DFT-PBEsol gives CuBa$_2$TeO$_6$ (I4/mmm, no. 139) (+3% biaxial strain in the (110) plane) a largest spin moment on one atom of 0.504 μB, an energy relative to the unstrained cell of 9.066 meV/atom and a mean in-plane stress, positive in tension of 3.811 GPa. DFT-HSE06 predicts that NaMnH$_3$ (sodium manganese hydride) (Pm$\bar{3}$m, no. 221) (+1.5% biaxial strain in the (111) plane) (remark: not the ground state) has a largest spin moment on one atom of 4.212 μB.